Compound; Case; Functional; Remark; ¹⁷O quadrupolar coupling constant C_Q [MHz]
In-Ga-O in the amorphous phase (In:Ga at. ratio 3:1); "O atom (bonded to 2 In and 1 Ga; 3.39 Å from the defect) at an O vacancy holding one H (charge +1; as H on metal; the missing O was bonded to 2 In and 1 Ga; nearest metals Ga at 1.8 Å, In at 2.6 Å, In at 2.6 Å, Ga at 2.9 Å and In at 3.6 Å)"; HSE06 on r2SCAN geometries; "such values missed their lab check; a learned potential made the glass"; 4.83